First-principles data

Compound	Space group	System	Theory	Remark	Calculated band gap [eV]
orthorhombic CoLiCl3	Cmc21	-	rev-vdW-DF2	-	0.40
tetragonal Al2MgTe4	I422	under 4 GPa	MS2	doubtful: the gap is so narrow that the bands may be crossed or inverted	0.04
tetragonal In3Pd4	I4/mmm	at the lattice parameters of Ag4In3	PBEsol+DMFT	-	0.00
triclinic C10H12N4O5Te	P1	-	DFT-LDA	-	2.68
hexagonal ReW3S8	P-6m2	-	DFT (r2SCAN)	-	0.00
tetragonal ZnLiNaTe2	I-4m2	-	hybrid DFT (HSE06)	-	2.06
rhombohedral AlSCl	R3m	uniaxial [11-20] strain of +1.6%, laterally clamped	HSE06+D3	-	4.76
hexagonal Y2Mg2O5	P63/mmc	-	DFT (r2SCAN)	-	3.48